Computed values

PBEsol predicts that BiSn6Au3Sb2 (C2/m, no. 12) (+0.75% uniaxial strain along [001]) has a density of states within about 0.4 eV of the Fermi level of 0.474 states/eV per atom.
PBEsol gives VTaN2 (P321, no. 150) a density of states within about 0.4 eV of the Fermi level of 0.285 states/eV per atom, a shear modulus (Hill average) of 180.2 GPa, a Young's modulus (Hill average) of 454.2 GPa, an elastic constant C11 of 533.9 GPa, an elastic constant C12 of 236.0 GPa and an elastic constant C13 of 156.7 GPa.
BEEF-vdW gives Pd2HfTe6 (R-3, no. 148) a density of states within about 0.4 eV of the Fermi level of 0.589 states/eV per atom.
MGGAC predicts that Zn3Rh6NbHf2 (Immm, no. 71) has a density of states within about 0.4 eV of the Fermi level of 0.434 states/eV per atom.